DFT results

| Formula | Space group | Case | Theory | Remark | Highest Γ-point phonon frequency [cm⁻¹] |
|---|---|---|---|---|---|
| C7H6N4S | P-1 | at 0.5 GPa | PET-OMat-S+D3(BJ) (machine-learned potential) | without LO-TO splitting | 3081 |
| LaLu₂Ni₄Zn₂ | C2/m | - | MACE-MPA-0 (machine-learned potential) | without LO-TO splitting | 232 |
| Hg₂STe | R3m | - | Stillinger-Weber (force field) | without LO-TO splitting | 329 |
| Mg₃Zn₃S₂Se₄ | P3m1 | - | GGA-PBEsol | without LO-TO splitting | 380 |
| SrZrSb | I4/mmm | - | SevenNet-l3i5 (machine-learned potential) | without LO-TO splitting | 148 |
| TiMoCo₈Al₂ | P3m1 | - | SevenNet-l3i5 (machine-learned potential) | without LO-TO splitting | 374 |
| cubic CsCdCl3 | Pm-3m | - | MACE-MPA-0 (machine-learned potential) | without LO-TO splitting | 198 |
| PbMgSSe | Cm | - | MACE-MPA-0 (machine-learned potential) | without LO-TO splitting | 249 |
| MgHgZnTe3 | Imm2 | - | SevenNet-l3i5+D3(BJ) (machine-learned potential) | without LO-TO splitting | 259 |
| CoPd₅ | R32 | - | GGA-PBEsol | without LO-TO splitting | 239 |
| SrPb2SnTe4 | P4/mmm | - | PET-OMat-S (machine-learned potential) | without LO-TO splitting | 131 |
| Mo₃Pt₅ | P4/mmm | - | GGA-PBEsol | without LO-TO splitting | 249 |
| HfMn₃Mg₈ | P3m1 | - | MACE-MPA-0 (machine-learned potential) | without LO-TO splitting | 386 |
| Sr₄Al₅Si | Amm2 | - | SevenNet-0 (machine-learned potential) | without LO-TO splitting | 314 |
| MoAl4 | I4/m | - | GGA-PBEsol | without LO-TO splitting | 376 |
| Lu4ScCd5 | P4/mmm | - | PET-OMat-S (machine-learned potential) | without LO-TO splitting | 173 |
| ScMnGe | P4/nmm | - | DFT-LDA | without LO-TO splitting | 296 |
| Ba₂NiPtSe₆ | P-3m1 | - | PET-OMAD-S (machine-learned potential) | without LO-TO splitting | 241 |
| Ta₅V₂ | I4/mmm | - | PET-OMAD-S (machine-learned potential) | without LO-TO splitting | 237 |
| Ir₇Fe₂ | P-31m | - | PET-OMat-S (machine-learned potential) | not the ground state; without LO-TO splitting | 235 |
| Ti2Co3NiSi4 | C222 | - | SevenNet-l3i5 (machine-learned potential) | without LO-TO splitting | 544 |
| Sc₃Ag₂In | P4/mmm | - | GGA-PBEsol | without LO-TO splitting | 217 |
| ScZnAlSn | Pmmm | - | HSE12s | without LO-TO splitting | 288 |
| ScTaP2 | P4/mmm | - | PET-OMAD-S (machine-learned potential) | without LO-TO splitting | 396 |